First-principles data

crystal & space group & system & functional & remark & result \\
\hline
CoSi & P213 & In on Co's site & r²SCAN & not checked against measurements; may not be converged with the cell's size & formation energy relative to the most stable In site in the extreme Co-rich limit, where a native defect has zero formation energy 3.76 eV; formation energy relative to the most stable In site in the extreme Si-rich limit, where a native defect has zero formation energy 0.40 eV; formation energy relative to the most stable In site, at the midpoint of the chemical potential range 2.08 eV \\
MoSi2 & I4/mmm, no. 139 & In_Si defect & GGA-PBEsol & not checked against measurements & formation energy relative to the most stable In site in the extreme Mo-rich limit, where a native defect has zero formation energy 0.00 eV; formation energy relative to the most stable In site in the extreme Si-rich limit, where a native defect has zero formation energy 1.89 eV; formation energy relative to the most stable In site, at the midpoint of the chemical potential range 0.00 eV \\